We ran HSE06 on interstitial oxygen in low-density amorphous InGaZnO4 (5.24 g/cm³) (at a site where it rests at charge 0 as a peroxide ion, with O bonded to Ga at 1.93 Å, In at 2.14 Å, and O bonded to In at 2.24 Å, Zn at 2.31 Å, In at 2.31 Å) (remark: a learned potential made the glass; not checked against measurements, and a related check on crystals missed; a single hole may be bound too weakly; one site in one model) and found that its U_eff is -0.54 eV.